Calculated properties

crystal & space group & observed & method & remark & result \\
\hline
Cr6O11 & P-1 & - & r2SCAN+U & - & density 4.94 g/cc; E$_{compound}$ − E$_{competing}$ phases 12 meV atom⁻¹; density of states at the Fermi level 0.28 per eV per atom \\
Ho$_3$Fe$_4$Ge$_4$ & Immm & - & DFT-r2SCAN & - & cell volume per atom 17.4 Å³/atom \\
CsCa(NO$_2$)$_3$ & R3 & - & DFT-r2SCAN & - & density 3.06 g/cc; E$_{compound}$ − E$_{competing}$ phases 108 meV atom⁻¹; cohesive energy (E$_{coh}$) 4.21 eV per atom \\
rock-salt ZrN & Fm-3m & cohesive energy 7.52 eV per atom (NaCl type) & the RPA on formation and cohesion (on r2SCAN's orbitals) & - & RPA atomization energy per atom 7.20 eV per atom \\
KTlSe$_3$ & Cmc2$_1$ & - & the RPA on a reaction (on r2SCAN's orbitals) & - & energy cost of releasing solid selenium (RPA) 0.06 eV per Se atom \\
TiV$_2$O$_4$ & Cmmm & - & r2SCAN+U & - & magnetic moment 0.00 μ_B/atom \\
ZrTi$_5$N$_6$ & C2/m & - & DFT-r2SCAN & - & density 5.77 g/cc; E$_{compound}$ − E$_{competing}$ phases 39 meV atom⁻¹; cohesive energy (E$_{coh}$) 6.73 eV per atom; density of states at the Fermi level 0.42 per eV per atom \\
cubic Laves phase TaCo$_2$ & - & TaCo2 (α, MgZn2 type, P63/mmc): density 12.73 g/cm³ (X-ray density, X-ray diffraction) & DFT-r2SCAN & - & density 12.89 g/cc; E$_{compound}$ − E$_{competing}$ phases 34 meV atom⁻¹; cohesive energy (E$_{coh}$) 5.91 eV per atom; density of states at the Fermi level 0.68 per eV per atom \\
CsAlO2 & Fd-3m & - & AFQMC on cohesion (with the RPA's size correction) & - & AFQMC cohesive energy 5.30 eV per atom; relative correlation contribution to the cohesive energy 33.1 % \\
CrP$_4$ (chromium tetraphosphide) & C2/c & - & DFT-r2SCAN & - & density 3.76 g/cc; cohesive energy (E$_{coh}$) 3.72 eV per atom \\
BaGdCuO$_2$(BO$_3$) & P4bm & - & DFT-r2SCAN & - & G 63.9 GPa; Young's modulus (Y) 163 GPa \\
half-Heusler TaCoSn & - & - & DFT-r2SCAN & - & cell volume per atom 17.3 Å³/atom \\
FeRh$_3$Al$_4$ & Im-3m & - & DFT-r2SCAN & the magnetic order is undecided & maximum on-site magnetic moment 0.71 Bohr magnetons; μ$_{0M}$ 0.00 T; magnitude of the spin polarization at the Fermi level 0.00 %; E(lowest non-FM order) − E(FM) -4 meV per magnetic atom \\
BaPt$_2$As$_2$(2 0 1) surface & P4/nmm & - & DFT-r2SCAN & - & WF 3.95 eV \\
LaScGe & I4/mmm & - & DFT-r2SCAN & - & G 43 GPa; Young's modulus (Y) 106 GPa \\
Ba$_2$NiWO$_6$ (barium nickel tungstate) & Fm-3m & - & r2SCAN+U & - & magnetic moment 0.00 μ_B/atom \\
Li$_2$B$_2$S$_5$(1 1 1) surface & Cmcm & - & DFT-r2SCAN & - & IP 5.81 eV \\
La$_5$Cu$_6$ & Cmmm & - & DFT-r2SCAN & - & cell volume per atom 23.9 Å³/atom \\
LiRhAl$_2$ & Fm-3m & - & DFT-r2SCAN & - & magnetic moment 0.00 μ_B/atom \\
Ni$_3$Ir$_8$ & C2/m & - & DFT-r2SCAN & - & cell volume per atom 13.3 Å³/atom \\
Mg$_4$VO$_5$ & I4/m & - & r2SCAN+DMFT at 600 K, paramagnetic & - & max. local √⟨m_z²⟩ (DMFT) 2.99 Bohr magnetons; largest long-time local moment (z component, paramagnetic DMFT) 2.92 Bohr magnetons; calculated energy gap of the paramagnetic state from dynamical mean-field theory 3.91 eV \\
CaMg2P2 & P-3m1 & - & derived from diffusion Monte Carlo on cohesion (with LDA's fixed nodes) and from the RPA on formation and cohesion (on r2SCAN's orbitals) & - & RPA underestimation of the cohesive energy 0.09 eV per atom \\
Ti$_2$Cu$_3$(1 0 7) surface & I4/mmm & - & DFT-r2SCAN & - & surface energy per unit area 1.99 J/m^2 \\
MgAl$_2$Te$_4$ & I-4 & - & DFT-HSE06 & - & calculated minimum direct band gap 2.98 eV \\